DFT results

Within r2SCAN meta-GGA, the N_O-La_Hf associate in HZO (No. 7) (ferroelectric orthorhombic phase with alternating (001) planes of Hf and Zr, q = 0, at the O site neighboring 2 Hf at 2.12–2.24 Å and 2 Zr at 2.15–2.26 Å) (remark: such values missed their lab check, which had only other elements; the frozen core may make Hf's shifts 10 to 20% too large) is found to have an initial-state Hf 4f BE shift vs. pristine bulk (one atom, 2.6 Å from defect center) of -0.24 eV.